| formula | symmetry | theory | result |
|---|---|---|---|
| NaScMo2O8 | P-3m1 | r²SCAN | mean electron mass 1.60 m_e |
| ZrRhZn2 | Pmmn | r²SCAN | reflectance (450 nm) 51 %; reflectance (550 nm) 54 %; reflectance (633 nm) 55 %; reflectance (650 nm) 56 % |
| Eu2RhTiO6 | C2/m | r²SCAN | calculated band gap 0.00 eV |
| Ru4Rh5 | I4/mmm | r²SCAN | nearest neighbours (Ru–Ru) 2.58 Å; nearest neighbours (Rh–Rh) 2.66 Å |
| Y2CoS | Cmcm | r²SCAN | bulk modulus 81 GPa |
| BiSc2TaO8 | Cmmm | r²SCAN | field gradient Vzz (Bi) -34.9 ×10²¹ V/m²; field gradient's asymmetry (Bi) 0.61; quadrupole coupling size (Bi) 357 MHz; highest NQR line (Bi) 57.6 MHz; field gradient Vzz (Sc) -2.39 ×10²¹ V/m²; field gradient's asymmetry (Sc) 0.04 |
| Sc3MoAl8 | R3m | r²SCAN | shear modulus 89.0 GPa; Young's modulus 210 GPa; Poisson ratio 0.18; density 3.64 g/cm³; hydrostatic bulk modulus 110 GPa; universal anisotropy index 0.02 |
| Sc3Ge2 | P4/mbm | r²SCAN | volume 20.0 Å³/atom |